Computed values

LiMgBi (P63mc)
functional: PET-OMAD-S+D3(BJ) (machine-learned potential)
c44: 12.83 GPa
ν_H: 0.373
polycrystalline P-wave velocity: 2.932 km s⁻¹
transverse acoustic velocity v_T in polycrystalline form: 1.321 km s⁻¹
Θ_D (elastic): 154.9 K

YIn2ScN4 (Pm)
functional: MGGAC
average electron effective mass: 0.19 m0

TlAg2InCl6 (R-3)
functional: EV93
remark: doubtful
harmonic average of the effective mass of holes over crystal directions: 2.787 m0

Ba3S2Se (P-3m1)
functional: r2SCAN meta-GGA
ΔH_f: -2.41 eV/atom

NaIn3P2S2 (P-4m2)
functional: r2SCAN+D3(BJ)
average volume per atom: 25.9 A^3/atom

BaNbP2O8 (C2/m)
functional: OFR2
remark: doubtful: a missing or small moment may come from starting with too little spin, or none
electronic density of states near the Fermi level (within about 0.4 eV): 0.482 states/eV per atom

InGaSe3 (P63/mmc)
functional: vdW-DF3-opt2
average volume per atom: 25.0 A^3/atom

In2Al2NAs3 (P-4m2)
functional: PBEsol+D3(BJ)-ATM
lowest q = 0 optical phonon frequency ν_opt (minus sign if imaginary): 53.51 1/cm

Pb3MgSeTe3 (Amm2)
functional: HSE06 hybrid DFT
remark: without LO-TO splitting
maximum zone-center phonon frequency (no LO-TO splitting): 197 1/cm

Sr2PtTeO6 (C2/m)
functional: GGA-PBEsol
ΔH_f: -1.85 eV/atom

Hf2RuCu (Fm-3m)
functional: r2SCAN meta-GGA
average volume per atom: 16.9 A^3/atom

InGaS2 (Ima2)
functional: GGA-PBEsol
average electron effective mass: 0.23 m0